## amorphous InGaZnO4, In atom (with a share of the trapped electrons; neighbours O at 2.16, 2.17, 2.19 and 2.23 Å; nearest metal In at 2.81 Å; 1.52 Å from the defect) at an O vacancy (charge 0; the missing O was bonded to 3 In and 1 Zn; nearest metals In at 1.5 Å, In at 2.0 Å, In at 2.4 Å, Zn at 2.5 Å and Zn at 3.1 Å)
HSE06 ΔSCF on r²SCAN geometries results
remark: not checked against measurements; a learned potential made the glass
In 3d BE shift vs. mean In BE of the defect-free film: -0.07 eV